First-principles data

* MnZnTi2O6 (R3, #146): PBE formation energy -2.4 eV/atom
* TiSi3O8 (R-3m), R-3m order with 38% unlike pairs: PBE configurational energy relative to the ordered R3m structure containing 50% unlike pairs 2.329 meV atom⁻¹
* Ca3MnAl2Si3 (P63/mmc, #194): PBE formation energy -0.3 eV/atom
* BaSrZr2O6 (Cmmm, #65): LDA (remark: doubtful: it includes the strain energy of another functional's geometry) formation energy -3.7 eV/atom
* stannic selenide, two-dimensional crystal, +0.5% in-plane biaxial strain: PBEsol+D3(BJ) E_vac − E_CBM 5.4 eV
* WTiO4 (Cmmm, #65), -0.5% isotropic strain within the (100) plane: PET-OMAD-S (machine-learned potential) mean atomic volume 11 Å³/atom
* HfSSe (P3m1), +1.2% shear strain between [11-20] and [1-100]: rev-vdW-DF2 (remark: doubtful: the gap is so narrow that the bands may be crossed or inverted) computed Eg 0.1 eV
* HgSiNAs (P3m1, #156): r2SCAN+rVV10 mean atomic volume 19 Å³/atom
* lithium niobite (P63/mmc, #194): r2SCAN computed Eg 1.8 eV
* TiSi6C7 (R3m), +0.75% uniaxial strain along [0001]: GFN1-xTB (tight binding) mean atomic volume 11 Å³/atom
* TaNbAsP (Imm2), -1.2% biaxial strain in the (010) plane: PBEsol longest P bond length in the first coordination shell 2.541 Å, εzz (z normal to the (010) plane) 1.141 %
* Ta2Nb3C2N3 (Amm2, #38): RPBE D(E) averaged from about 0.2 eV below to about 0.2 eV above EF 0.500 states/eV per atom
* Fe3Ni2 (Fmmm, #69), +0.5% isotropic strain within the (001) plane: PBEsol longest Fe bond length in the first coordination shell 3.059 Å, εzz (z normal to the (001) plane) -0.448 %
* GeSi3O8 (C2, #5): LDA mean atomic volume 14 Å³/atom
* PtNiGeSi (Pmn21, #31): r2SCAN (remark: doubtful: it includes the strain energy of another functional's geometry) formation energy -0.5 eV/atom
* Ni8GeSi7 (Pm, #6), -1% isotropic strain within the (100) plane: PBEsol mean atomic volume 12 Å³/atom
* K6O2BrI (P4/mmm): SevenNet-0 (machine-learned potential) mean atomic volume 30 Å³/atom
* ZrSn3S8 (P-3m1, #164): r2SCAN+rVV10 computed Eg 1.2 eV
* Si2GeSn (P3m1), -4.5% biaxial strain in the (0001) plane, other dimensions held: GFN1-xTB (tight binding) total energy per atom referenced to zero strain 49.26 meV atom⁻¹, mean in-plane normal stress in the tension-positive convention -7.871 GPa
* Zn7S5Se2 (I-4m2, #119): PET-MAD-S 1.6+D3(BJ) (machine-learned potential) (remark: without LO-TO splitting) maximum zone-center phonon frequency (no LO-TO splitting) 340 cm-1
* GaAl2Sb3 (P3m1, #156): PBE mean atomic volume 30 Å³/atom
* Li4CoO3 (Cc, #9): PBE+U formation energy -1.9 eV/atom
* Mg2TeS (P4/mmm, #123): TPSS computed Eg 1.2 eV
* InScN2 (Pna21, #33), under uniaxial strain of -2.4% in the [100] direction: PBEsol longest In bond length in the first coordination shell 2.175 Å, ⟨ε⊥⟩ 0.947 %